[r2SCAN+U] CsFeO2 in P42/mnm: calculated smallest valence-to-conduction band separation at the same k-point = 2.76 eV
[r²SCAN] Mn2Rh4SnGe in P4/mmm: D_calc = 10.19 g cm⁻³, E_compound − E_competing phases = 7 meV atom⁻¹, atomisation energy per atom = 5.00 eV per atom, density of states at the Fermi level = 0.30 per eV per atom
[r²SCAN] UNb3 in P21/m, spin polarization neglected: formation enthalpy = 0.01 eV per atom
[r²SCAN] Co3WN5 in C2221: net magnetic moment μ = 0.00 Bohr magnetons per atom
[r²SCAN] CuBeAlWN4 in I-4: D_calc = 6.79 g cm⁻³, E_compound − E_competing phases = 100 meV atom⁻¹, atomisation energy per atom = 5.57 eV per atom
[r2SCAN+U] Co7TaO12 in P1: net magnetic moment μ = 0.10 Bohr magnetons per atom
[a fit to the RPA's screening (on r2SCAN's bands)] YSiBO5 in C2/c: screening parameter μ = 1.55 Å⁻¹
[r2SCAN+rVV10] CF4 in I-42m: formation enthalpy = -2.04 eV per atom
[r²SCAN] BaSrAlTaO6 in F-43m, (211) surface plane: surface energy per unit area = 1.49 J/m2
[r2SCANh] NdCu2O4 in C2/c: formation enthalpy = -1.85 eV per atom
[r²SCAN] RbCaS in P4/nmm: formation enthalpy = -1.37 eV per atom
[r²SCAN] Ca2TaWO6 in P21/c, (11-2) surface plane: surface energy per unit area = 1.52 J/m2